With r2SCAN-D4/SMD//B3LYP-D4, we obtain for rupture of the Si-O bond between Si(OH)3 and OAl(OH)3 in the monoanionic Al silicate cluster by the OH⁻ anion in water (plus 3 explicit H2O, etchant conc. 1 M, proceeding associatively) (remark: this method missed its lab check; the change with temperature is unreliable; continuum solvation is poor at so high a charge; the metal has fewer neighbors than in many solids, so may react far more easily than its film; the metal may hold too few waters; forms with a further bridge, which can be much lower, were left out) a log10 of the pseudo-first-order Eyring rate constant per bond in s⁻¹ at 80 °C and 1 mol/L etchant of 1.9.
Calculations on an isolated [110] nanowire with a diameter of 1.28 nm, made of cubic HfN (space group Fm-3m) (36-atom Hf18N18 repeat unit, competing spin configuration, largest moment 0.43 μB, sum of moments 0.41 μB) with r2SCAN meta-GGA (remark: magnetic here, unlike the bulk, perhaps spuriously) yield a ΔE per 36-atom cell with respect to the magnetic configuration with moments of up to 0.43 μB totalling 0.41 μB of 0.00 eV.